We ran r2SCAN+rVV10 on C15H10Br2O (No. 2) and found that its energy spacing of the two uppermost valence bands is 0.01 eV.